First-principles data

r2SCAN shifted to the HSE06 gap + spin-orbit coupling run on Ca2AuO2Cl (R-3m) finished: onset of direct absorption at 1 per μm = 3.77 eV, calculated onset above band gap = 0.01 eV, onset of direct absorption at 10 per μm = 3.82 eV, direct absorption at 589 nm = 0.00 per μm, efficiency of an ideal solar cell 0.5 μm thick by direct absorption = 0.3 %
r2SCAN+rVV10 run on Cs3IrBr7 (P4/mbm) finished: volume = 36.0 Å³ per atom
r2SCAN+rVV10 shifted to the HSE06 gap run on C24H20Cl2N4 (P-1) finished: onset of direct absorption at 1 per μm = 3.38 eV, calculated onset above band gap = 0.18 eV, onset of direct absorption at 10 per μm = 3.42 eV, direct absorption at 589 nm = 0.00 per μm, efficiency of an ideal solar cell 0.5 μm thick by direct absorption = 1.7 %
r2SCAN+rVV10 run on Li2Tl2GeTe4 (Fmm2) finished: field gradient Vzz (Ge) = -0.93 ×10²¹ V/m², field gradient's asymmetry (Ge) = 0.90, quadrupole coupling size (Ge) = 4.39 MHz, highest NQR line (Ge) = 0.681 MHz
r²SCAN run on SrSi(AsO4)2 (C2/m) finished: elastic constant (C44) = 58.9 GPa, elastic constant (C55) = 54.5 GPa, elastic constant (C66) = 65.3 GPa, elastic constant (C15) = -22.0 GPa, elastic constant (C25) = -17.8 GPa, elastic constant (C35) = -16.3 GPa
r2SCAN+rVV10 shifted to the HSE06 gap run on LiGaThCl6 (P-31c) finished: refractive index at 589 nm (across c) = 1.87, refractive index at 589 nm (along c) = 1.86
r²SCAN run on Y2Au4InGa3 (P-4m2) finished: states at the Fermi level per eV per atom of its element (Y 4d) = 0.84, states at the Fermi level per eV per atom of its element (Au 5d) = 0.11, states at the Fermi level per eV per atom of its element (In 5s) = 0.035, states at the Fermi level per eV per atom of its element (In 5p) = 0.32, states at the Fermi level per eV per atom of its element (Ga 4s) = 0.042, states at the Fermi level per eV per atom of its element (Ga 4p) = 0.44
r2SCAN+U run on Zn2CrTa2O8 (C2/c) finished: electron mass (along b) = 2.7 m_e, electron mass (along c) = 3.7 m_e, electron mass (along a) = 12 m_e
r²SCAN run on Ra2SrF6 (Immm) finished: formation energy = -4.11 eV per atom
r²SCAN run on HfZrFeRu (F-43m) finished: elastic constant (C11) = 304 GPa, elastic constant (C12) = 105 GPa, elastic constant (C44) = 64.3 GPa
r2SCAN+U+rVV10 run on RbPbCuCl5 (C2/c) finished: volume = 30.3 Å³ per atom
r²SCAN run on NbW5Mo6 (Immm) finished: states at the Fermi level = 0.44 per eV per atom
r2SCAN+rVV10 run on (N2H6)(HPO3F)2 (C2/c) finished: volume = 9.5 Å³ per atom
r2SCAN+rVV10 run on SrCaCuTe3 (Cmcm) finished: absorption of a small sphere in water (400 to 700 nm) = 2.4 μm²/μm³, absorption of a small sphere in water (700 to 1350 nm) = 16 μm²/μm³
r²SCAN run on CaIr2P2 (P3_221) finished: bulk over shear modulus = 2.73, longitudinal sound speed = 4.95 km/s, transverse sound speed = 2.46 km/s, mean sound speed = 2.76 km/s, Debye temperature = 314 K, minimum lattice thermal conductivity = 0.80 W/(m K)
r²SCAN run on Sc4RhZn3 (Pmmm) finished: nearest neighbours (Sc–Rh) = 2.77 Å, nearest neighbours (Sc–Zn) = 2.84 Å